Relaxed structures from a DFT study of a kink in the B step (close-packed, with a triangular microfacet) on the (111) surface of Al (Fm-3m); unreconstructed, from the vicinal (9 11 5) surface with kinks 7.1 Å apart and terraces 8.2 Å wide

They can include metastable forms, forms that only their symmetry keeps from distorting, and reference structures, such as a clean host or a free molecule. Many lattices were held, and may come from another functional.

A slab (65 Al atoms), relaxed in PBEsol:
65
Lattice="7.5157 0 0 2.6842 8.0882 0 0 0 29.1" pbc="T T F"
Al 6.423 3.998 6.114
Al 3.796 4.838 6.386
Al 8.612 5.618 6.556
Al 5.92 6.59 6.869
Al 3.238 7.443 7.094
Al 5.392 0.186 7.304
Al 2.684 1.097 7.588
Al 7.52 2.003 7.708
Al 4.807 2.833 8.072
Al 2.134 3.728 8.358
Al 6.957 4.667 8.726
Al 4.27 5.555 9.01
Al 9.115 6.435 9.224
Al 6.428 7.334 9.503
Al 1.059 0.14 9.753
Al 5.913 1.028 9.963
Al 3.21 1.91 10.262
Al 8.036 2.788 10.505
Al 5.345 3.683 10.793
Al 2.65 4.577 11.068
Al 7.501 5.484 11.36
Al 4.807 6.387 11.636
Al 9.647 7.27 11.889
Al 4.297 0.078 12.145
Al 1.608 0.97 12.415
Al 6.44 1.857 12.67
Al 3.755 2.749 12.939
Al 8.581 3.634 13.21
Al 5.902 4.527 13.489
Al 3.212 5.419 13.758
Al 8.048 6.304 14.032
Al 5.367 7.197 14.285
Al 0 0 14.55
Al 4.833 0.892 14.815
Al 2.152 1.784 15.068
Al 6.988 2.669 15.342
Al 4.298 3.561 15.611
Al 1.619 4.454 15.89
Al 6.445 5.339 16.161
Al 3.76 6.231 16.43
Al 8.592 7.118 16.685
Al 5.903 8.01 16.955
Al 0.553 0.818 17.211
Al 5.393 1.702 17.464
Al 2.698 2.604 17.74
Al 7.549 3.511 18.032
Al 4.855 4.405 18.307
Al 2.164 5.3 18.595
Al 6.99 6.178 18.838
Al 4.287 7.06 19.137
Al 9.14 7.949 19.347
Al 3.772 0.754 19.597
Al 1.085 1.653 19.876
Al 5.929 2.533 20.09
Al 3.243 3.422 20.374
Al 8.066 4.36 20.742
Al 5.393 5.256 21.028
Al 2.68 6.086 21.392
Al 7.516 6.991 21.512
Al 4.808 7.902 21.796
Al 6.961 0.646 22.006
Al 4.279 1.498 22.231
Al 1.588 2.47 22.544
Al 6.404 3.251 22.714
Al 3.777 4.09 22.986

A slab (18 Al atoms), relaxed in PBEsol:
18
Lattice="2.8407 0 0 0 8.522 0 0 0 23.4" pbc="T T F"
Al 2.13 5.603 6.091
Al 0.71 7.916 6.692
Al 2.13 1.703 7.307
Al 0.71 4.011 7.928
Al 2.13 6.408 8.728
Al 0.71 0.25 9.368
Al 2.13 2.619 9.995
Al 0.71 4.954 10.68
Al 2.13 7.326 11.389
Al 0.71 1.196 12.011
Al 2.13 3.568 12.72
Al 0.71 5.903 13.405
Al 2.13 8.272 14.032
Al 0.71 2.114 14.672
Al 2.13 4.51 15.472
Al 0.71 6.819 16.093
Al 2.13 0.606 16.708
Al 0.71 2.919 17.309

A slab (45 Al atoms), relaxed in PBEsol:
45
Lattice="7.5157 0 0 2.6842 8.0882 0 0 0 23.7" pbc="T T F"
Al 6.985 4.859 6.091
Al 4.349 5.697 6.361
Al 9.164 6.476 6.527
Al 6.467 7.443 6.846
Al 1.097 0.214 7.062
Al 5.936 1.05 7.27
Al 3.235 1.962 7.534
Al 8.068 2.856 7.684
Al 5.355 3.682 8.045
Al 2.684 4.577 8.323
Al 7.507 5.515 8.703
Al 4.816 6.394 8.978
Al 9.665 7.278 9.19
Al 4.287 0.091 9.477
Al 1.608 0.983 9.711
Al 6.463 1.866 9.937
Al 3.762 2.752 10.222
Al 8.59 3.629 10.484
Al 5.892 4.519 10.773
Al 3.198 5.407 11.046
Al 8.052 6.301 11.331
Al 5.346 7.193 11.61
Al 0 0 11.85
Al 4.854 0.895 12.09
Al 2.148 1.787 12.369
Al 7.002 2.682 12.654
Al 4.308 3.569 12.927
Al 1.609 4.459 13.216
Al 6.438 5.337 13.478
Al 3.737 6.222 13.763
Al 8.592 7.106 13.989
Al 5.912 7.997 14.223
Al 0.534 0.81 14.51
Al 5.384 1.694 14.722
Al 2.693 2.574 14.997
Al 7.516 3.511 15.377
Al 4.845 4.406 15.655
Al 2.132 5.232 16.016
Al 6.965 6.126 16.166
Al 4.264 7.038 16.43
Al 9.102 7.874 16.638
Al 3.732 0.645 16.854
Al 1.036 1.613 17.173
Al 5.851 2.392 17.339
Al 3.215 3.23 17.609
